MgMn2Pd3 intermetallic (#123) was studied in r²SCAN, where its atomic volume equals 15.2 A^3/atom.
Fe5Sn (Cmmm) (double counting: fixed, bands: pbesol, kelvin: 600) was studied in PBEsol+DMFT at 600 K with a fixed double counting, where its smaller of the magnetic-ion shares of the valence and conduction band edge states in DMFT, taken as 0 when no gap exists or a wide band sets it equals 0.00 % and its mean long-time local moment on iron in dynamical mean-field theory equals 1.94 μB.
Within r2SCAN+rVV10, copper phosphide (CuP) (#2) (no spin) is found to have a calculated density of 5.10 g cm⁻³, a cohesion energy of 3.87 eV atom⁻¹ and a density of states at the Fermi energy of 0.237 per eV per atom.
a MgScHfTiO6(01-12) slab (#146) was studied in r²SCAN (remark: may be polar), where its γ_surf equals 1.39 J/m².
Mg2Si2As3P (#5) was studied in diffusion Monte Carlo on cohesion (with LDA's fixed nodes), where its E_coh (DMC) equals 3.49 eV atom⁻¹.
The (510) surface of Na4Li7Cu3SnTe9 (C2221) was studied in r²SCAN, where its γ_surf equals 0.27 J/m².
Within r²SCAN, copper scandium oxide (CuScO) (#147) is found to have a heat of formation of -2.11 eV atom⁻¹.
ZnMnN2 (P1) was studied in r²SCAN, where its maximum local moment m_max equals 3.04 μB, its saturation magnetization equals 0.00 T, its magnitude of the spin polarisation of the Fermi-level density of states equals 0.00 % and its energetic preference for ferromagnetism over the lowest-lying alternative ordering equals -17 meV per magnetic atom.
Within r²SCAN, chromium indium carbide (Cr2InC) (#194) is found to have an atomic volume of 13.6 A^3/atom.
silver zinc oxide (Ag2Zn2O5) (#1) was studied in r²SCAN, where its heat of formation equals -0.76 eV atom⁻¹.
Within r²SCAN, YNbCo (P4/nmm) is found to have a net spin moment of 0.00 μ_B/atom.
Within r²SCAN, CsMn2SbBr2 (#63) is found to have a calculated band gap E_g of 1.80 eV.
The (103) surface plane of Co2Be intermetallic (#139) was studied in r²SCAN, where its γ_surf equals 2.59 J/m².
Within r2SCAN+rVV10, La3NbS5 (P21/m) is found to have a heat of formation of -2.15 eV atom⁻¹.
HfAl3Si (Pmmn) (compare: mixture) was studied in BEEF-vdW, where its E_f (BEEF-vdW) equals -0.299 eV atom⁻¹, its BEEF-vdW ensemble standard deviation of the formation energy equals 0.043 eV atom⁻¹, its ensemble spread of the energy of decomposition into competing phases equals 40 meV per atom and its ensemble probability of stability against decomposition into its competing phases equals 32 %.
Ga2AlSbTe6 (P1) (no spin) was studied in r2SCAN+rVV10, where its calculated density equals 5.50 g cm⁻³ and its cohesion energy equals 3.10 eV atom⁻¹.